{"formula": "Zr6P2N", "sg": "C2/m, #12", "xc": "r²SCAN", "average interband ε2 from 800 to 2500 nm": 31.9, "mean absorption cross section per unit volume of a small sphere in water at wavelengths from 700 to 1350 nm [μm² per μm³]": 5.3, "mean absorption cross section per unit volume of a small sphere in water at wavelengths from 400 to 700 nm [μm² per μm³]": 14.5}
{"formula": "TmTaB4", "sg": "Pbam, #55", "xc": "r²SCAN", "average interband ε2 from 800 to 2500 nm": 23.9, "mean absorption cross section per unit volume of a small sphere in water at wavelengths from 700 to 1350 nm [μm² per μm³]": 5.2, "mean absorption cross section per unit volume of a small sphere in water at wavelengths from 400 to 700 nm [μm² per μm³]": 11.7}
{"formula": "V4BeC2", "sg": "Cmcm, #63", "xc": "r²SCAN", "average interband ε2 from 800 to 2500 nm": 40.0, "mean absorption cross section per unit volume of a small sphere in water at wavelengths from 700 to 1350 nm [μm² per μm³]": 4.9, "mean absorption cross section per unit volume of a small sphere in water at wavelengths from 400 to 700 nm [μm² per μm³]": 12.6}
{"formula": "Sc3Co2Ge3", "sg": "Cmcm", "xc": "r²SCAN", "average interband ε2 from 800 to 2500 nm": 28.6, "mean absorption cross section per unit volume of a small sphere in water at wavelengths from 700 to 1350 nm [μm² per μm³]": 4.7, "mean absorption cross section per unit volume of a small sphere in water at wavelengths from 400 to 700 nm [μm² per μm³]": 14.3}
{"formula": "NbOsB", "sg": "Pbam", "xc": "r²SCAN", "average interband ε2 from 800 to 2500 nm": 28.6, "mean absorption cross section per unit volume of a small sphere in water at wavelengths from 700 to 1350 nm [μm² per μm³]": 3.21, "mean absorption cross section per unit volume of a small sphere in water at wavelengths from 400 to 700 nm [μm² per μm³]": 6.8}
{"formula": "TiTa5C5", "sg": "C2/m, #12", "xc": "r²SCAN", "average interband ε2 from 800 to 2500 nm": 34.3, "mean absorption cross section per unit volume of a small sphere in water at wavelengths from 700 to 1350 nm [μm² per μm³]": 5.6, "mean absorption cross section per unit volume of a small sphere in water at wavelengths from 400 to 700 nm [μm² per μm³]": 14.0}
{"formula": "Pd9Te4", "sg": "P21/c, #14", "xc": "r²SCAN", "average interband ε2 from 800 to 2500 nm": 50.5, "mean absorption cross section per unit volume of a small sphere in water at wavelengths from 700 to 1350 nm [μm² per μm³]": 4.5, "mean absorption cross section per unit volume of a small sphere in water at wavelengths from 400 to 700 nm [μm² per μm³]": 20.7}
{"formula": "Pd7Se2", "sg": "P21/c, #14", "xc": "r²SCAN", "average interband ε2 from 800 to 2500 nm": 40.3, "mean absorption cross section per unit volume of a small sphere in water at wavelengths from 700 to 1350 nm [μm² per μm³]": 5.6, "mean absorption cross section per unit volume of a small sphere in water at wavelengths from 400 to 700 nm [μm² per μm³]": 16.8}
{"formula": "Ba12Ga3O4", "sg": "Im-3, #204", "xc": "r2SCAN+rVV10", "average interband ε2 from 800 to 2500 nm": 22.7, "mean absorption cross section per unit volume of a small sphere in water at wavelengths from 700 to 1350 nm [μm² per μm³]": 9.9, "mean absorption cross section per unit volume of a small sphere in water at wavelengths from 400 to 700 nm [μm² per μm³]": 30.0}
{"formula": "ScAgSn2", "sg": "P4/mmm, #123", "xc": "r²SCAN", "average interband ε2 from 800 to 2500 nm": 41.3, "mean absorption cross section per unit volume of a small sphere in water at wavelengths from 700 to 1350 nm [μm² per μm³]": 4.7, "mean absorption cross section per unit volume of a small sphere in water at wavelengths from 400 to 700 nm [μm² per μm³]": 14.8}
{"formula": "LaPd2Al2", "sg": "P4/nmm, #129", "xc": "r²SCAN", "average interband ε2 from 800 to 2500 nm": 40.3, "mean absorption cross section per unit volume of a small sphere in water at wavelengths from 700 to 1350 nm [μm² per μm³]": 4.9, "mean absorption cross section per unit volume of a small sphere in water at wavelengths from 400 to 700 nm [μm² per μm³]": 31.5}
{"formula": "Mn3Co4Si", "sg": "R-3m, #166", "xc": "r²SCAN", "average interband ε2 from 800 to 2500 nm": 28.5, "mean absorption cross section per unit volume of a small sphere in water at wavelengths from 700 to 1350 nm [μm² per μm³]": 7.86, "mean absorption cross section per unit volume of a small sphere in water at wavelengths from 400 to 700 nm [μm² per μm³]": 7.4}
{"formula": "oP10-iron tetraboride", "xc": "r²SCAN", "average interband ε2 from 800 to 2500 nm": 18.1, "mean absorption cross section per unit volume of a small sphere in water at wavelengths from 700 to 1350 nm [μm² per μm³]": 8.3, "mean absorption cross section per unit volume of a small sphere in water at wavelengths from 400 to 700 nm [μm² per μm³]": 7.4}
{"formula": "La2YIr", "sg": "Pnma, #62", "xc": "r²SCAN", "average interband ε2 from 800 to 2500 nm": 47.8, "mean absorption cross section per unit volume of a small sphere in water at wavelengths from 700 to 1350 nm [μm² per μm³]": 5.2, "mean absorption cross section per unit volume of a small sphere in water at wavelengths from 400 to 700 nm [μm² per μm³]": 18.9}
{"formula": "ZrCu5", "sg": "F-43m, #216", "xc": "r²SCAN", "average interband ε2 from 800 to 2500 nm": 47.1, "mean absorption cross section per unit volume of a small sphere in water at wavelengths from 700 to 1350 nm [μm² per μm³]": 4.2, "mean absorption cross section per unit volume of a small sphere in water at wavelengths from 400 to 700 nm [μm² per μm³]": 16.3}
{"formula": "Ba2ScAs2", "sg": "Ibam, #72", "xc": "r²SCAN", "average interband ε2 from 800 to 2500 nm": 7.0, "mean absorption cross section per unit volume of a small sphere in water at wavelengths from 700 to 1350 nm [μm² per μm³]": 7.6, "mean absorption cross section per unit volume of a small sphere in water at wavelengths from 400 to 700 nm [μm² per μm³]": 7.1}
{"formula": "MgPd2Sn2", "sg": "Pmmn, #59", "xc": "r²SCAN", "average interband ε2 from 800 to 2500 nm": 30.3, "mean absorption cross section per unit volume of a small sphere in water at wavelengths from 700 to 1350 nm [μm² per μm³]": 4.9, "mean absorption cross section per unit volume of a small sphere in water at wavelengths from 400 to 700 nm [μm² per μm³]": 22.4}
{"formula": "Zr3Fe4Si4", "sg": "Immm, #71", "xc": "r²SCAN", "average interband ε2 from 800 to 2500 nm": 35.5, "mean absorption cross section per unit volume of a small sphere in water at wavelengths from 700 to 1350 nm [μm² per μm³]": 4.861, "mean absorption cross section per unit volume of a small sphere in water at wavelengths from 400 to 700 nm [μm² per μm³]": 13.9}
{"formula": "Hf3Zn3N", "sg": "Fd-3m, #227", "xc": "r²SCAN", "average interband ε2 from 800 to 2500 nm": 36.7, "mean absorption cross section per unit volume of a small sphere in water at wavelengths from 700 to 1350 nm [μm² per μm³]": 5.6, "mean absorption cross section per unit volume of a small sphere in water at wavelengths from 400 to 700 nm [μm² per μm³]": 18.0}
{"formula": "Sc7Ni2Te2", "sg": "Imm2, #44", "xc": "r²SCAN", "average interband ε2 from 800 to 2500 nm": 26.7, "mean absorption cross section per unit volume of a small sphere in water at wavelengths from 700 to 1350 nm [μm² per μm³]": 7.0, "mean absorption cross section per unit volume of a small sphere in water at wavelengths from 400 to 700 nm [μm² per μm³]": 16.7}
{"formula": "HfTa3Ga2", "sg": "Fmm2, #42", "xc": "r²SCAN", "average interband ε2 from 800 to 2500 nm": 28.6, "mean absorption cross section per unit volume of a small sphere in water at wavelengths from 700 to 1350 nm [μm² per μm³]": 4.6, "mean absorption cross section per unit volume of a small sphere in water at wavelengths from 400 to 700 nm [μm² per μm³]": 12.7}
{"formula": "La3Cu2Ge4", "sg": "C2/m, #12", "xc": "r²SCAN", "average interband ε2 from 800 to 2500 nm": 21.1, "mean absorption cross section per unit volume of a small sphere in water at wavelengths from 700 to 1350 nm [μm² per μm³]": 4.9, "mean absorption cross section per unit volume of a small sphere in water at wavelengths from 400 to 700 nm [μm² per μm³]": 14.3}
{"formula": "PrAgSb2", "sg": "P4/nmm, #129", "xc": "r²SCAN", "average interband ε2 from 800 to 2500 nm": 15.9, "mean absorption cross section per unit volume of a small sphere in water at wavelengths from 700 to 1350 nm [μm² per μm³]": 6.7, "mean absorption cross section per unit volume of a small sphere in water at wavelengths from 400 to 700 nm [μm² per μm³]": 14.1}
{"formula": "RbRhBi3", "sg": "P21/m, #11", "xc": "r2SCAN+rVV10", "average interband ε2 from 800 to 2500 nm": 17.5, "mean absorption cross section per unit volume of a small sphere in water at wavelengths from 700 to 1350 nm [μm² per μm³]": 5.81, "mean absorption cross section per unit volume of a small sphere in water at wavelengths from 400 to 700 nm [μm² per μm³]": 13.8}